DFT results

## Ti2W2S5Se3 (space group Cm)
DFT (LDA) results
N(E) within ~0.4 eV of E_F: 0.560 states/eV per atom

## monoclinic La2Ni4InPb (space group P2/m), SL with (m, n) = (2, 2)
DFT-PBEsol results
atomic volume: 19.2 Å3/atom